First-principles data

With r2SCAN + SOC, we obtain for rhombohedral Sb2Se3 (#166) a spin-orbit-induced spin splitting in the valence band of 0.00 meV, a valence-band spin-splitting constant of 0.00 eV Å, a conduction-band spin splitting Δc of 0.00 meV and a k-linear conduction-band spin-splitting coefficient of 0.00 eV Å.
Calculations on BaYSi4N7 (P63mc) with DFT (r2SCAN) yield a 5p orbital population per Ba atom (occupied states) of 5.9, a centroid of the occupied Ba 5p PDOS (E_VBM = 0) of -11.38 eV, a 4d orbital population per Y atom (occupied states) of 1.3, a centroid of the occupied Y 4d PDOS (E_VBM = 0) of -3.02 eV, a 3p orbital population per Si atom (occupied states) of 1.1 and a centroid of the occupied Si 3p PDOS (E_VBM = 0) of -4.85 eV.
With DFT (r2SCAN), we obtain for Li2PtAl2 (#166) a principal EFG component Vzz at the Li site of -0.10 ×10²¹ V/m², an asymmetry parameter η of the Li EFG tensor of 0.00, an absolute value of eQV_zz/h at the lithium nucleus of 0.092 MHz, a maximum lithium nuclear quadrupole resonance (NQR) frequency of 0.046 MHz, a principal EFG component Vzz at the Al site of 2.37 ×10²¹ V/m² and an asymmetry parameter η of the Al EFG tensor of 0.00.
Calculations on Tl2MoF6 (#164) with r2SCAN+U yield a magnetic moment per atom of 0.2 Bohr magnetons per atom.
Calculations on La3YNi8 (R3m) with DFT (r2SCAN) yield an avg. Im ε_inter for λ from 800 to 2500 nm of 54.
Calculations on BaCuB2O5 (#5) with DFT (r2SCAN) yield a mean atoms-in-molecules (AIM) basin volume for Ba of 23.8 Å3, a mean atoms-in-molecules (AIM) basin volume for Cu of 12.6 Å3, a mean atoms-in-molecules (AIM) basin volume for B of 1.7 Å3 and a mean atoms-in-molecules (AIM) basin volume for O of 15.7 Å3.
Calculations on Na2Ca3PaS6 (C2/m) with DFT (r2SCAN) yield a principal EFG component Vzz at the Na site of 0.107 ×10²¹ V/m², an asymmetry parameter η of the Na EFG tensor of 0.22, an absolute value of eQV_zz/h at the sodium nucleus of 0.268 MHz and a maximum sodium nuclear quadrupole resonance (NQR) frequency of 0.135 MHz.
With DFT (r2SCAN), we obtain for Ba2Pd6ZnSn (#12) a mean Bader charge on barium atoms of 1.32 e, a mean Bader charge on palladium atoms of -0.54 e, a mean Bader charge on zinc atoms of 0.22 e and a mean Bader charge on tin atoms of 0.39 e.
Calculations on Sc6AsP2Se3 (#12) with DFT (r2SCAN) yield a resistivity × MFP, worst axis of 29.1 ×10⁻¹⁶ Ω m².
With r2SCAN+U, we obtain for V4O5F7 (#1) a first-neighbor distance r(V–O) of 1.60 Å and a first-neighbor distance r(V–F) of 1.90 Å.
With DFT (r2SCAN), we obtain for Sr2Ag2RuO6 (#12) a density of electronic states at εF of 0.47 per eV per atom.
Calculations on Cs2SnF4 (Cmcm) with DFT (r2SCAN) yield a ∂Eg/∂p of -382 meV/GPa, a calculated band-gap deformation potential dE_g/d ln V of 4.35 eV, a calculated direct-gap volume deformation potential aV of 4.03 eV and a B of 11.4 GPa.